Computed values

At the DFT-r2SCAN level, Cr<sub>3</sub>SnO<sub>8</sub> in #12 (at a pressure of 9 GPa) shows a mean density of states in a window of roughly ±0.4 eV centred on E<sub>F</sub> of 0.232 states/eV per atom, a spin polarisation in the vicinity of the Fermi level of 100 % and a largest single-site spin moment (m<sub>max</sub>) of 2.165 μ_B.

At the r²SCAN+D3(BJ) level, Ti<sub>3</sub>CN<sub>2</sub> in #12 shows a mean density of states in a window of roughly ±0.4 eV centred on E<sub>F</sub> of 0.337 states/eV per atom.

At the rev-vdW-DF2 level, NbWMo<sub>2</sub>Se<sub>8</sub> in #187 (-1.5% uniaxial strain parallel to [1-100]) shows a mean density of states in a window of roughly ±0.4 eV centred on E<sub>F</sub> of 0.262 states/eV per atom.

According to DFT-PBE, Ba<sub>2</sub>Ti<sub>2</sub>Co<sub>2</sub>As<sub>4</sub>O in #139 has a mean density of states in a window of roughly ±0.4 eV centred on E<sub>F</sub> of 0.653 states/eV per atom, a spin polarisation in the vicinity of the Fermi level of 6.60 % and a largest single-site spin moment (m<sub>max</sub>) of 0.543 μ_B.